Calculated properties

At the rev-vdW-DF2//r2SCAN+rVV10 level, HBr adsorbed on clean Si(100)-p(2×2) with tilted dimers, 6.8 molecules nm⁻² (1.18 nm² cell) (remark: a rebuilt layer, which a real surface needn't reach; r2SCAN+rVV10 missed its lab check on level shifts) shows a change in vacuum level on surface modification, aligned to the potential in the slab interior of 0.40 eV.
According to rev-vdW-DF2//r2SCAN+rVV10, restructured a-Si$_3$N$_4$ with NH$_2$ and NH groups after substituting Cl for 0.9 NH$_2$ groups per nm² (1.16 nm² cell) (remark: one patch of a glass that a learned potential made) has a change in vacuum level on surface modification, aligned to the potential in the slab interior of 0.16 eV.
According to r2SCAN+rVV10, initially bare MgO(100), after replacing 5.7 O per nm² by 2 Br each (1.41 nm² cell) (remark: a rebuilt layer, which a real surface needn't reach) has a change in vacuum level on surface modification, aligned to the potential in the slab interior of 2.02 eV.
At the RPBE//r2SCAN+rVV10 level, amorphous HfO$_2$ with an initial OH density of 6.7 × 10¹⁴ cm⁻², after adsorbing 3.3 × 10¹⁴ HCl cm⁻² (1.20 nm² cell) (remark: a rebuilt layer, which a real surface needn't reach; one patch of a glass that a learned potential made) shows a change in vacuum level on surface modification, aligned to the potential in the slab interior of 0.87 eV.
At the r2SCAN+rVV10 level, initially bare anatase TiO2(101), after replacing 2.6 O per nm² by S (1.16 nm² cell) shows a change in vacuum level on surface modification, aligned to the potential in the slab interior of 0.44 eV.
At the rev-vdW-DF2//r2SCAN+rVV10 level, restructured a-SiO$_2$ with OH groups after adsorption of 4.1 HCl molecules per nm² (1.45 nm² cell) (remark: a rebuilt layer, which a real surface needn't reach; one patch of a glass that a learned potential made) shows a change in vacuum level on surface modification, aligned to the potential in the slab interior of 0.51 eV.
At the HSE06//r2SCAN+rVV10 level, initially clean w-ZnO(10$\bar{1}$0) after exchanging 3.0 O per nm² for 2 Cl each (1.34 nm² cell) (remark: a rebuilt layer, which a real surface needn't reach) shows a change in vacuum level on surface modification, aligned to the potential in the slab interior of 0.54 eV.
According to rev-vdW-DF2//r2SCAN+rVV10, hydroxylated α-Al$_2$O$_3$(0001) at 15.3 bridging OH per 100 Å², after replacing 5.1 OH per 100 Å² by F (1.37 nm² cell) has a change in vacuum level on surface modification, aligned to the potential in the slab interior of 1.10 eV.
According to RPBE//r2SCAN+rVV10, Si$_{0.5}$Ge$_{0.5}$(100)-(2×1), with one H on each dimer atom, after replacing 0.8 H per nm² by Br (1.23 nm² cell) (remark: one random arrangement of the alloy; r2SCAN+rVV10 missed its lab check on level shifts) has a change in vacuum level on surface modification, aligned to the potential in the slab interior of 0.17 eV.
According to r2SCAN+rVV10, Cl/AlN(10$\bar{1}$0) with 4.3 Cl atoms nm⁻² adsorbed on the originally clean surface (0.93 nm² cell) (remark: a rebuilt layer, which a real surface needn't reach) has a change in vacuum level on surface modification, aligned to the potential in the slab interior of 1.64 eV.
At the r2SCAN+rVV10 level, the (0001) surface of GaN, three quarters of its topmost gallium atoms capped by OH and the remainder by H$_2$O, following adsorption of 1.0 HF per square nanometer (1.05 nm² cell) (remark: the polar slab has an unscreened field; the starting surface has a lower form) shows a change in vacuum level on surface modification, aligned to the potential in the slab interior of 0.11 eV.